HSE run on SiO₂/Si₃N₄ interface model 2, N atom (bonded to 3 Si at 1.72 to 1.93 Å; 1.9 Å from the defect's centre; 1.3 Å into the amorphous Si3N4 from the interface) at a Si dangling bond (backed by three N) (charge -1; 2.3 Å into the amorphous Si3N4 from the interface) in a stack (remark: one small model of the interface) finished: IAO atomic charge of nitrogen in the electronic ground state = -1.08 e
HSE run on SiO₂/4H-SiC structure with polar interfaces, added N atom (bonded to 1 C at 1.28 Å and 1 Si at 1.67 Å with an angle of 126°; 4.2 Å into the 4H-SiC from the interface at the Si face (0001) of 4H-SiC) at a C vacancy with 3 N in place of 3 Si beside it (charge -3; 3.8 Å into the 4H-SiC from the interface at the Si face (0001) of 4H-SiC) in a stack (remark: one small model of the interface; includes a wider rearrangement of the stack; atoms move off their sites) finished: IAO atomic charge of nitrogen in the electronic ground state = -0.68 e
HSE run on SiO2 on the polar faces of GaN, N atom (bonded to 4 Ga at 1.94 to 1.95 Å; 5.9 Å into the GaN from the interface at the N face (000-1) of GaN) in a stack (remark: one small model of the interface) finished: IAO atomic charge of nitrogen in the electronic ground state = -0.86 e
HSE run on N-incorporated SiO₂ on Si(001), N atom (bonded to 1 H at 1.01 Å and 2 Si at 1.70 to 1.71 Å; 1.9 Å into the amorphous SiO2 from the interface) in a stack (remark: one small model of the interface) finished: IAO atomic charge of nitrogen in the electronic ground state = -1.08 e
HSE run on GaN with Si₃N₄ films on its polar faces, N atom (bonded to 2 Si at 1.69 Å with an angle of 131°; 4.8 Å from the defect's centre; 1.6 Å into the amorphous Si3N4 from the interface at the N face (000-1) of GaN) at an N vacancy (charge -1; 5.5 Å into the amorphous Si3N4 from the interface at the Ga face (0001) of GaN) in a stack (remark: one small model of the interface; includes a wider rearrangement of the stack; atoms move off their sites; a bond of the stack has broken) finished: IAO atomic charge of nitrogen in the electronic ground state = -1.19 e
HSE run on fully strained Al₀.₂₅Ga₀.₇₅N on (0001) GaN, N atom (bonded to 1 Al at 1.90 Å and 3 Ga at 1.96 Å; 1.0 Å into the Al0.25Ga0.75N from the interface at the Ga face (0001) of GaN) in a stack (remark: one small model of the interface; the alloy is an ordered stand-in) finished: IAO atomic charge of nitrogen in the electronic ground state = -0.91 e
HSE run on Si₃N₄ film on the Si(001) substrate, N atom (bonded to 3 Si at 1.74 to 1.76 Å; 5.9 Å from the defect's centre; 0.8 Å into the amorphous Si3N4 from the interface) at a Si vacancy with added 2 H (charge -1; spin moment 1 μB; 4.3 Å into the Si from the interface) in a stack (remark: one small model of the interface) finished: IAO atomic charge of nitrogen in the electronic ground state = -1.12 e
HSE run on Al2O3 on Al0.25Ga0.75N(0001), N atom (bonded to 1 Al at 1.90 Å and 3 Ga at 1.95 to 1.96 Å; 6.1 Å into the Al0.25Ga0.75N from the interface at the N face (000-1) of Al0.25Ga0.75N) in a stack (remark: one small model of the interface; the glass has partly ordered) finished: IAO atomic charge of nitrogen in the electronic ground state = -0.91 e
HSE run on nitrided GeO2 on Ge(001), N atom (bonded to 1 H at 1.01 Å and 2 Ge at 1.79 to 1.80 Å; 2.4 Å into the amorphous GeO2 from the interface) in a stack (remark: one small model of the interface) finished: IAO atomic charge of nitrogen in the electronic ground state = -0.98 e
HSE run on amorphous Al2O3 on amorphous Si3N4, N atom (bonded to 3 Si at 1.67 to 1.74 Å; 5.7 Å into the amorphous Si3N4 from the interface) in a stack (remark: one small model of the interface) finished: IAO atomic charge of nitrogen in the electronic ground state = -1.13 e
HSE run on Al₀.₂₅Ga₀.₇₅N with Si₃N₄ films on its polar faces, N atom (bonded to 3 Si at 1.74 to 1.78 Å; 2.4 Å from the defect's centre; 5.7 Å into the amorphous Si3N4 from the interface at the metal face (0001) of Al0.25Ga0.75N) at interstitial H (charge -1; 4.9 Å into the amorphous Si3N4 from the interface at the metal face (0001) of Al0.25Ga0.75N) in a stack (remark: one small model of the interface) finished: IAO atomic charge of nitrogen in the electronic ground state = -1.10 e